Simulation summary

crystal  case  functional  remark  ΔEB(Ga 2p) with respect to the pristine-film Ga average [eV]
low-density a-InGaZnO₄ model with ρ = 4.75 g·cm⁻³  Ga atom (neighbours O at 1.82, 1.82 and 1.91 Å; H at 1.58 Å; nearest metal Zn at 2.96 Å; 1.58 Å from the defect) at an O vacancy holding one H (charge +1; as H on metal; the missing O was bonded to 1 In, 2 Ga and 1 Zn; nearest metals Ga at 1.9 Å, Ga at 2.2 Å, In at 2.3 Å, Zn at 2.5 Å and Ga at 3.0 Å)  r2SCAN ΔSCF  not checked against measurements; a learned potential made the glass; without the cell's charged background, about 0.2 eV higher per unit of positive charge  0.18